Simulation summary

Crystal  Space group  System  Method  Remark  Result
ordered W0.6Mo0.4  Fmmm  +1% (001) biaxial strain  DFT (PBE)  -  N(E) within ~0.2 eV of EF 0.515 states/eV per atom; E(ε) − E(0) 4.946 meV/atom; average of the two in-plane principal stresses (tension taken as positive) 4.766 GPa
MgRuP2  R3m  -  SCAN  -  N(E) within ~0.2 eV of EF 0.840 states/eV per atom; average Fermi velocity 3.411 10⁵ m/s
ZrTi3Si4  Pm  -  RPBE  -  N(E) within ~0.2 eV of EF 0.325 states/eV per atom
TiTaCAl  R3m  -  SCAN  -  N(E) within ~0.2 eV of EF 0.318 states/eV per atom; average Fermi velocity 3.820 10⁵ m/s
CuGaS2  P3m1  -4.5% biaxial strain in the (0001) plane  DFT-LDA  doubtful  N(E) within ~0.2 eV of EF 0.112 states/eV per atom
V3Ni  Pm-3n  -  DFT (PBE)  -  N(E) within ~0.2 eV of EF 1.417 states/eV per atom
ZnGeSb2  R3m  -  DFT (PBEsol)  -  N(E) within ~0.2 eV of EF 0.227 states/eV per atom; average Fermi velocity 4.993 10⁵ m/s
Hf4CN3  R-3m  [0001] axis strained uniaxially by +2%  DFT (PBE)  -  N(E) within ~0.2 eV of EF 0.270 states/eV per atom
SnReSe4  P-6m2  +0.8% (0001) biaxial strain  rev-vdW-DF2  -  N(E) within ~0.2 eV of EF 0.532 states/eV per atom; E(ε) − E(0) 1.217 meV/atom; average of the two in-plane principal stresses (tension taken as positive) 1.185 GPa
La2Au4AgSn  R-3m  -  optB86b-vdW  -  N(E) within ~0.2 eV of EF 0.398 states/eV per atom
CuFeCl4  -  2D sheet, +1% in-plane biaxial strain  DFT (PBE)  -  N(E) within ~0.2 eV of EF 0.580 states/eV per atom; spin polarization near the Fermi level -97.43 %; largest atomic spin magnetic moment 3.807 μ_B; E(ε) − E(0) 0.962 meV/atom; mean normal membrane stress (tension positive) 0.392 N/m
delta-vanadium mononitride  -  -  rSCAN  -  N(E) within ~0.2 eV of EF 0.811 states/eV per atom; average Fermi velocity 4.400 10⁵ m/s